Calculated properties

Compound & Symmetry & System & Theory & Remark & E$_{surf}$ [J/m2] \\
\hline
CdAs2 & P41212 & (001) surface, 5.1 Å film & HSE06 hybrid DFT & - & 0.31 \\
(100)-oriented Cd1 S3 Se2 Zn4 surface & I$\bar{4}$m2, No. 119 & film thickness 7.8 Å & PET-OMat-S (machine-learned potential) & - & 0.32 \\
(10$\bar{1}$0)-oriented Pt1 Sn6 Sr2 surface & P$\bar{3}$m1, No. 164 & film thickness 11.6 Å & PET-OMAD-S (machine-learned potential) & - & 0.38 \\
RhInBi & F-43m & (110) surface, 20.5 Å film & SG4 & doubtful: it includes the strain energy of another functional's geometry & 0.87 \\
MgSc2N & P63/mmc & (10-10) surface, 8.3 Å film & r2SCAN+rVV10 & - & 1.60 \\
(110)-oriented Bi3 In1 Se6 surface & Cmc2$_{1}$, No. 36 & film thickness 8.9 Å & DFT (PBEsol) & - & 0.18 \\
(001)-oriented scheelite-type lutetium phosphate surface & - & film thickness 8.2 Å & SevenNet-0+D3(BJ) (machine-learned potential) & - & 1.01 \\
(001)-oriented In6 La5 Sr1 surface & Immm, No. 71 & film thickness 8.3 Å & DFT (PBEsol) & - & 0.90 \\
(110)-oriented Pt1 Rh4 Ta5 surface & P4/mmm, No. 123 & film thickness 8.0 Å & DFT (PBEsol) & - & 2.95 \\
(110)-oriented Mo1 Si2 Ta3 surface & Fmm2, No. 42 & film thickness 8.7 Å & DFT (PBEsol) & - & 2.69 \\
In2AlSb3 & Imm2 & (010) surface, 20.3 Å film & PET-OMat-S (machine-learned potential) & - & 0.37 \\
(100)-oriented Zn3 Zr2 surface & P4/mbm, No. 127 & film thickness 12.9 Å & DFT (PBEsol) & - & 1.93 \\